r2SCAN+rVV10 run on trigonal VTi2AgSe6 (P312, #149), element: Ag finished: calculated band gap after complete Ag removal = 0.00 eV